Computed values

Crystal, Space group, Theory, Result
PdNb2Se4S2, C2/m, r2SCAN+rVV10, quadrupole coupling size (S) 2.25 MHz; highest NQR line (S) 1.21 MHz
NiFeTi2, P4/mmm, DFT-r2SCAN, plasma frequency 5.21 eV; rms Fermi velocity 3.87 ×10⁵ m/s; resistivity times mean free path 7.55 ×10⁻¹⁶ Ω m²; lowest plasma frequency 5.15 eV; highest plasma frequency 5.24 eV; resistivity times mean free path along best axis 7.40 ×10⁻¹⁶ Ω m²